DFT results

NbPtAl2 (space group P4/mmm), uniaxial ε_[001] = +1.5%, ε⊥ = 0
functional: DFT-r2SCAN
mean density of states in a window of roughly ±0.2 eV centred on EF: 0.443 states/eV per atom
average electron speed at the Fermi level: 4.538 10⁵ m/s
total energy per atom referenced to zero strain: 2.048 meV atom⁻¹
uniaxial stress (tension positive): 2.632 GPa

La4Mg3Ga (space group R-3m), uniaxial ε_[1-100] = +3%, ε⊥ = 0
functional: DFT-PBEsol
mean density of states in a window of roughly ±0.2 eV centred on EF: 1.058 states/eV per atom
total energy per atom referenced to zero strain: 6.305 meV atom⁻¹
uniaxial stress (tension positive): 2.202 GPa